DFT results

| Compound | Symmetry | System | Functional | Remark | Net moment [μB per atom] |
|---|---|---|---|---|---|
| Ni5Ge | - | film, in (100) orientation,, t ≈ 11 Å, outermost Ni atoms replaced with Co | LDA | - | 0.47 |
| LiFeHfTiO6 | R3 | - | r2SCAN | - | 0.50 |
| Ti2FeAl3 | P63/mmc | (10-10) surface, 13.1 Å film | r2SCAN | - | 0.61 |
| (0 0 1)-oriented vanadium(III) oxyfluoride surface | P4_12_12 | thickness t = 9.1 Å | r2SCAN | - | 0.67 |
| (1 1 0)-oriented Al3CuFe2 surface | P4/mmm | thickness t = 6.1 Å | r2SCAN | - | 0.77 |
| Pt3V | - | film, in (001) orientation,, approximately 9 Å in thickness, {0001}-oriented with respect to the parent hexagonal axes | PBEsol | - | 0.09 |
| (0 1 0)-oriented CoIr2Sc3 surface | Cmmm | thickness t = 20.1 Å | PBEsol | - | 0.04 |
| (1 0 0)-oriented Zn2AuMn surface | I-4m2 | thickness t = 4.0 Å | vdW-DF2 | - | 1.04 |
| CuPd6Fe2 | Fmmm | - | optB88-vdW | - | 0.90 |
| (1 1 0)-oriented IrFe4 surface | I4/m | thickness t = 4.6 Å | HSE06 | - | 2.83 |
| Ni3Co4Ir | P3m1 | - | r2SCAN | - | 1.28 |
| (1 0 0)-oriented MnMg2Se3 surface | Imm2 | thickness t = 4.2 Å | HSE06 | not the ground state | 0.83 |
| Ag4TiSc | P4/mmm | - | HSE12 | - | 0.17 |
| (10-10)-oriented AlCo4W surface | P-3m1 | thickness t = 8.0 Å | HISS | - | 1.31 |
| GaIr6Fe5 | C2/m | - | HSE06 | not the ground state | 1.75 |
| (1 1 0)-oriented Ni3Pd2PtFe4 surface | P4mm | thickness t = 5.5 Å | r2SCAN | - | 1.58 |